Calculations on Al-doped Si(001) with +3% applied strain in Br ambient (Δμ_Br = −0.4 eV) with our DFT code (r2SCAN) yield a clearing chemical potential of -1.12 eV, a mean value of the surface stress of 0.102 N/m and a distance in Δμ to the closest phase boundary of 0.68 eV.
With VASP (PBE), we obtain for Sn in Ge(001) at −2.6% strain under Cl at Δμ = −0.2 eV a clearing chemical potential of -0.679 eV, a mean value of the surface stress of 0.0955 N/m, a distance in Δμ to the closest phase boundary of 0.40 eV and an E$_{segr}$ of -0.268 eV.